Calculated properties

## titanium monosilicide (space group Pnma), V_Ti–Br complex, Br next to 4 Si and 4 Ti, host Si displaced off the lattice sites
r²SCAN+rVV10 on rescaled r²SCAN geometries results
remark: not checked against measurements; the lowest interstitial has a host atom off its site, which may take a high barrier to reach; in the undisturbed crystal it would dissolve less, bind to vacancies more strongly and perhaps move faster; the small cell strains the interstitial, raising its energy
binding energy of interstitial bromine to the vacancy excluding ZPE (positive for attraction): 4.79 eV
Br–vacancy binding energy (relative to interstitial Br, positive for attraction, with r2SCAN ZPE correction): 4.79 eV

## RhSi (space group Pnma), Br trapped at a vacancy of Rh, Br next to 6 Si and 1 Rh
r2SCAN results
remark: not checked against measurements; the lowest interstitial has a host atom off its site, which may take a high barrier to reach; the small cell strains the interstitial, raising its energy
binding energy of interstitial bromine to the vacancy excluding ZPE (positive for attraction): 3.38 eV
binding energy E$_b$ between the vacancy and the Br interstitial (zero-point vibrations included, positive if binding is favourable): 3.37 eV